Calculations on Zn-substituted wurtzite CaO (4 Zn replacing Ca, 16 formula units) (one quasi-random cell, stress-free) with r2SCAN+rVV10 (remark: not checked against measurements; the wurtzite cell's phonons weren't tested) yield a total energy referenced to the rock-salt polymorph of 150.0 meV per formula unit.